First-principles data

PBEsol gives S substituting for C (next to 4 Nb and 2 V) in Nb4VC5 (space group C2/m) (1 in 15) a near-Fermi-level density of states (DOS, window half-width ≈ 0.4 eV) of 0.416 states/eV per atom.
LDA predicts that Ni substituting for Rh in IrRhZnAl (space group F-43m) (1 in 8) has a near-Fermi-level density of states (DOS, window half-width ≈ 0.4 eV) of 0.291 states/eV per atom.
r2SCAN predicts that Co substituting for Cu in CsNpCuS3 (space group Cmcm) (1 in 6) has a near-Fermi-level density of states (DOS, window half-width ≈ 0.4 eV) of 0.069 states/eV per atom, a spin polarisation in the vicinity of the Fermi level of 64.48 %, a total spin moment m_s of the cell of 20 μ_B and a maximum local spin moment of 3.173 μ_B.
rVV10 predicts that As substituting for S (site 2 of 5) in NbW2S5Te (space group Cm) (10% As) has a near-Fermi-level density of states (DOS, window half-width ≈ 0.4 eV) of 0.514 states/eV per atom.
r2SCAN predicts that a substitutional Zn impurity at the Al site in LaYAl2 (space group Fm-3m) (1 of 16 replaced) has a near-Fermi-level density of states (DOS, window half-width ≈ 0.4 eV) of 0.422 states/eV per atom.
HISS gives Mo8Cr (space group I4/mmm) a near-Fermi-level density of states (DOS, window half-width ≈ 0.4 eV) of 0.421 states/eV per atom.
PBEsol gives YAu8Al2 (space group C2/m) a near-Fermi-level density of states (DOS, window half-width ≈ 0.4 eV) of 0.292 states/eV per atom.
HSE06 gives a substitutional Al impurity at the Ge site (next to 4 Ge and 4 Hf) in HfAgGe2 (space group P4/nmm) (1 of 16 replaced) a near-Fermi-level density of states (DOS, window half-width ≈ 0.4 eV) of 0.345 states/eV per atom.